Within r2SCAN+rVV10, a surface Al atom (bonded to 6 Al, and to Cl of the adsorbate; 0.3 Å above the adsorbate-free surface's top heavy atom; one of 4 alike) beside intact adsorbed MoCl5 on bare Al(111) slab (adsorption density 0.91 nm⁻²) (remark: may be in another magnetic state) is found to have a smallest bonded Al–Al distance of 2.83 Å, an upper end of the Al–Al bond-length range of 2.91 Å and a bond length between surface Al and adsorbate Cl of 2.34 Å.